DFT results

Task: estimate the PBE result for the (100) surface of PdNiGeSi (Pmn21) (5.1 Å film).
Answer: E_vac − EF 4.5 eV

Q: What does PBE give for a sheet of Ge3H (with F for the outermost H)?
A: The E_vac − EF is 7.0 eV.